DFT results

HoSeF in Pnma; rev-vdW-DF2; density: 6.90 g/cm³; energy above the lowest-energy combination of other phases: 15 meV per atom